First-principles data

r2SCAN+rVV10 with HSE06 band edges predicts that a monoclinic SrBi$_{2}$O$_{4}$(100)/cubic La$_{2}$Hf$_{2}$O$_{7}$(110) junction has a valence band lineup (SrBi$_{2}$O$_{4}$ measured from La$_{2}$Hf$_{2}$O$_{7}$) of 0.64 eV and a conduction band lineup (SrBi$_{2}$O$_{4}$ measured from La$_{2}$Hf$_{2}$O$_{7}$) of -1.73 eV.
r2SCAN+rVV10 with dielectric-dependent hybrid r2SCAN band edges gives I-42d MgGeP2(001) on Fd-3m Ge(100) (remark: this method missed its lab check) a valence band lineup (MgGeP$_{2}$ measured from Ge) of -1.14 eV and a conduction band lineup (MgGeP$_{2}$ measured from Ge) of 0.52 eV.
r2SCAN+rVV10 with HSE06 band edges predicts that a monoclinic ScAl$_{3}$N$_{4}$(010) [wurtzite (11-20)]/trigonal CaCd$_{2}$As$_{2}$(0001) junction has a valence band lineup (ScAl$_{3}$N$_{4}$ measured from CaCd$_{2}$As$_{2}$) of -2.39 eV and a conduction band lineup (ScAl$_{3}$N$_{4}$ measured from CaCd$_{2}$As$_{2}$) of 1.75 eV.
r2SCAN+rVV10 with HSE06 band edges predicts that a cubic Sc$_{2}$O$_{3}$(110)/tetragonal Si$_{3}$Ge(112) [diamond structure (110)] junction has a valence band lineup (Sc$_{2}$O$_{3}$ measured from Si$_{3}$Ge) of -3.61 eV and a conduction band lineup (Sc$_{2}$O$_{3}$ measured from Si$_{3}$Ge) of 1.25 eV.
r2SCAN+rVV10 with HSE06 band edges gives an orthorhombic AlInN$_{2}$(110) [wurtzite (10-10)]/tetragonal Bi$_{2}$O$_{2}$Te(112) junction a valence band lineup (AlInN$_{2}$ measured from Bi$_{2}$O$_{2}$Te) of -1.37 eV.
r2SCAN+rVV10 with HSE06 band edges gives a tetragonal AlGaAs$_{2}$(100) [zincblende (110)]/palmierite-type Ba$_{3}$V$_{2}$O$_{8}$(01-12) junction a valence band lineup (AlGaAs$_{2}$ measured from Ba$_{3}$V$_{2}$O$_{8}$) of 3.97 eV and a conduction band lineup (AlGaAs$_{2}$ measured from Ba$_{3}$V$_{2}$O$_{8}$) of 0.38 eV.
r2SCAN+rVV10 with HSE06 band edges gives F-43m AlSb(110) on P21/c SrNb2O6(010) a valence band lineup (AlSb measured from SrNb$_{2}$O$_{6}$) of 3.56 eV and a conduction band lineup (AlSb measured from SrNb$_{2}$O$_{6}$) of 0.60 eV.
r2SCAN+rVV10 with HSE06 band edges gives a cubic SiGe(110)/cubic Gd$_{2}$O$_{3}$(110) junction (remark: 4f levels left out) a valence band lineup (SiGe measured from Gd$_{2}$O$_{3}$) of 3.45 eV and a conduction band lineup (SiGe measured from Gd$_{2}$O$_{3}$) of -0.93 eV.
HSE06 gives a cubic CdS(110)/tetragonal InGaAs$_{2}$(112) [zincblende (110)] junction, fit 2 (remark: not checked against measurements) a valence band lineup (CdS measured from InGaAs$_{2}$) of -1.44 eV and a conduction band lineup (CdS measured from InGaAs$_{2}$) of 0.08 eV.
r2SCAN+rVV10 with HSE06 band edges gives I41/a NbO2(100) on P63/m Si3N4(11-20) a valence band lineup (NbO$_{2}$ measured from Si$_{3}$N$_{4}$) of 3.31 eV and a conduction band lineup (NbO$_{2}$ measured from Si$_{3}$N$_{4}$) of -0.96 eV.
r2SCAN+rVV10 with HSE06 band edges predicts that P21/c LaVO4(001) on P-3m1 ZrSe2(0001) has a valence band lineup (LaVO$_{4}$ measured from ZrSe$_{2}$) of -2.49 eV and a conduction band lineup (LaVO$_{4}$ measured from ZrSe$_{2}$) of 1.78 eV.
r2SCAN+rVV10 with HSE06 band edges gives a cubic CdTe(100)/orthorhombic Si$_{2}$CN$_{4}$(100) junction a valence band lineup (CdTe measured from Si$_{2}$CN$_{4}$) of 1.39 eV and a conduction band lineup (CdTe measured from Si$_{2}$CN$_{4}$) of -3.09 eV.
r2SCAN+rVV10 with HSE06 band edges predicts that Pa-3 ZnSe2(100) on P42/mnm FeF2(001) has a valence band lineup (ZnSe$_{2}$ measured from FeF$_{2}$) of 0.81 eV and a conduction band lineup (ZnSe$_{2}$ measured from FeF$_{2}$) of -1.25 eV.
HSE06 gives a tetragonal CdSnP$_{2}$(100)/chalcopyrite MgGeAs$_{2}$(100) junction, fit 2 (remark: not checked against measurements) a valence band lineup (CdSnP$_{2}$ measured from MgGeAs$_{2}$) of -0.04 eV and a conduction band lineup (CdSnP$_{2}$ measured from MgGeAs$_{2}$) of -0.36 eV.
r2SCAN+rVV10 with HSE06 band edges gives a cubic MgS(100)/orthorhombic SrBi$_{2}$Ta$_{2}$O$_{9}$(100) junction a valence band lineup (MgS measured from SrBi$_{2}$Ta$_{2}$O$_{9}$) of 1.35 eV and a conduction band lineup (MgS measured from SrBi$_{2}$Ta$_{2}$O$_{9}$) of 1.45 eV.
r2SCAN+rVV10 with dielectric-dependent hybrid r2SCAN band edges predicts that a cubic CdSe(110)/tetragonal CdZnTe$_{2}$(112) [zincblende (110)] junction (remark: not checked against measurements) has a valence band lineup (CdSe measured from CdZnTe$_{2}$) of -0.91 eV and a conduction band lineup (CdSe measured from CdZnTe$_{2}$) of -0.96 eV.